[DD-PBE0 on HSE06 geometries] InGaZnO4 (IGZO) in P2/m, Cr_Ga center, Ga and Zn ordered in rows, charge 0, spin 3/2, about Cs symmetry, nucleus: In with 6 O at 2.15 to 2.21 Å, 3.63 Å from the atom with the most spin, mean of 2 alike (remark: the sign means little, as η is near 1): quadrupole coupling eQVzz/h of ¹¹⁵In = 152 MHz
[r²SCAN on HSE06 geometries] bixbyite indium oxide, Mg_In center, charge +1, spin 1, on the In site with 6 O at a mean 2.19 Å, about C1 symmetry, nucleus: In with 6 O at 2.12 to 2.32 Å, 4.28 Å from the atom with the most spin (remark: a lower, rearranged state exists): quadrupole coupling eQVzz/h of ¹¹⁵In = -111 MHz, net spin on the atom (in its Voronoi cell) = 0.000 electrons